Computed values

[r2SCAN meta-GGA] Li2ZrTeO6 (space group R3, rhombohedral), Ni(Li) defect (site 2 of 2), 1 in 8: substitution energy E_sub = 3.64 eV
[MS2] B3P2As (space group I-4m2, tetragonal), V(B)[0] defect (next to 2 As and 2 P), 30-atom cell: calculated largest gap near E_F = 0.736 eV, calculated HOMO-LUMO gap = 0.000 eV
[r2SCANh] zinc germanium nitride (11-20) (space group R3m, rhombohedral), 6.4 Å film: VBM depth below vacuum = 6.17 eV
[DFT (PBE)] BaSrHf2O6 (space group I-42m, tetragonal) (remark: doubtful): harmonic average of the effective mass of holes over crystal directions = 1.536 m_e
[rev-vdW-DF2] hexagonal tungsten disilicide: calculated HOMO-LUMO gap = 0.018 eV
[PET-OMat-S (machine-learned potential)] Ti4Fe8Sn3C (space group Pm-3m, cubic): ΔH_f = -0.03 eV atom⁻¹
[PBE0@PBE] antifluorite Rb2Se (space group Fm-3m): calculated band-gap energy = 3.38 eV
[DFT (PBE)] RuIrNiCu (110) (space group Pmm2, orthorhombic), 8.7 Å film: work function φ = 5.10 eV
[WC] RhCo (space group P-6m2, hexagonal): net spin moment = 1.18 μB per atom
[DFT (PBEsol)] sulvanite-type Cu3TaS4 (space group P-43m), Sb substituting for S, 1 in 16: cell parameter a = 5.443 Å, average of the 4 shortest interatomic distances from the doping site = 2.619 Å, change in cell volume per atom = 1.497 %
[PET-OMAD-S (machine-learned potential)] ThCr2Si2-type BaPd2As2 (100) (space group I4/mmm, tetragonal), 8.9 Å film: surface energy σ = 0.69 J m⁻²
[DFT (PBE)] ordered Ga0.5Al0.5N (100) (space group Pmn21, orthorhombic), 9.5 Å film: E_vac − E_CBM = 3.54 eV